Computed values

Task: estimate the r2SCAN result for Pd2CoSn4 in C2/m (+1.5% biaxial strain in the (001) plane).
Answer: theoretical band gap 0.00 eV

Task: estimate the SevenNet-0 (machine-learned potential) result for MnCr2Co5 in Cmmm.
Answer: lowest optical phonon at the zone centre (negative if imaginary) 103.6 cm⁻¹

Q: What does LAK give for Cu5Al2 in I4/mmm (at 2.5 GPa)?
A: The density of states within about 0.2 eV of the Fermi level is 0.243 states/eV per atom.

Q: What does SOGGA give for VPt3Se6Te2 in P3m1?
A: The density of states within about 0.4 eV of the Fermi level is 0.476 states/eV per atom, the spin polarisation near the Fermi level is 44.84 % and the largest spin moment on one atom is 1.688 μB.